First-principles data

[r2SCAN+rVV10 with HSE06 band edges] SiO2(110) [I-42d] on cubic ZnSe(100): valence band offset Ev(SiO2) − Ev(ZnSe) = -3.12 eV, conduction band offset Ec(SiO2) − Ec(ZnSe) = 2.36 eV
[r2SCAN+rVV10 with HSE06 band edges] Pm-3m KZnF3(100) on Fd-3m Si(100): valence band offset Ev(KZnF3) − Ev(Si) = -4.25 eV, conduction band offset Ec(KZnF3) − Ec(Si) = 1.01 eV
[r2SCAN+rVV10 with HSE06 band edges] R-3m CsICl2(11-20) on P21/m Zn3Mo2O9(001): valence band offset Ev(CsICl2) − Ev(Zn3Mo2O9) = 0.361 eV, conduction band offset Ec(CsICl2) − Ec(Zn3Mo2O9) = -0.838 eV
[r2SCAN+rVV10 with HSE06 band edges] orthorhombic MgGeN2(010) on orthorhombic Ta3N5(110): valence band offset Ev(MgGeN2) − Ev(Ta3N5) = -0.575 eV, conduction band offset Ec(MgGeN2) − Ec(Ta3N5) = 1.36 eV
[r2SCAN+rVV10 with HSE06 band edges] monoclinic Y2S3(10-1) on cubic PbTiO3(100): valence band offset Ev(Y2S3) − Ev(PbTiO3) = 0.631 eV, conduction band offset Ec(Y2S3) − Ec(PbTiO3) = 0.266 eV
[r2SCAN+rVV10 with HSE06 band edges] rhombohedral Al2O3(0001) on tetragonal SnO2(100): valence band offset Ev(Al2O3) − Ev(SnO2) = 1.66 eV, conduction band offset Ec(Al2O3) − Ec(SnO2) = 7.00 eV
[r2SCAN+rVV10 with HSE06 band edges] P63mc AlN(10-10) on Imma SiB3(110): valence band offset Ev(AlN) − Ev(SiB3) = -2.26 eV, conduction band offset Ec(AlN) − Ec(SiB3) = 1.19 eV
[r2SCAN+rVV10 with HSE06 band edges] monoclinic HfO2(10-1) on tetragonal BaTiO3(110): valence band offset Ev(HfO2) − Ev(BaTiO3) = -0.239 eV, conduction band offset Ec(HfO2) − Ec(BaTiO3) = 2.14 eV